Calculated properties

Within HSEsol, ordered Sc$_{0.75}$In$_{0.25}$N (space group C2/m) ((001) biaxial strain, ε = +2.25%) is found to have a calculated lowest direct bandgap of 2.316 eV.